Simulation summary

atomic F adsorbed on α-quartz SiO2(0001) with 9.7 F per nm², coverage 0.70 per nm² | rev-vdW-DF2//r²SCAN+rVV10 (remark: not checked against measurements; a bond of the surface opens) | adsorption energy (negative if bound): -1.05 eV | adsorption energy (against half a free F2 molecule): 0.13 eV
SiMe2Cl2 adsorbed on Si(100)-(2×1), with one OH and one H on each dimer, and every OH on the same side of the row, coverage 0.85 per nm², intact | rev-vdW-DF2//r²SCAN+rVV10 (remark: not checked against measurements) | adsorption energy (negative if bound): -0.43 eV